Computed values

TASK gives a Si dangling bond (backed by three Si, a centre of the Pb family) with added S near the interface of structural model 3 of the Si(001)/SiO2 interface (z = 0.9 Å into Si, with z = 0 at interface 1) (remark: one site in one model; shallow levels aren't counted; a lower structure may be missing; the passivant also bonds to other atoms; its rebonding leaves an atom further out short of a bond) a stable charge across the gap of Si of 0.00 e.

r2SCAN gives near-interface P_Si in the HfSiO4/Si(001) system (in the silicon, 3.2 Å away from interface 1 with HfSiO4, top (001) face) (remark: one site in one model; shallow levels aren't counted) a stable charge across the gap of Si of 1 e.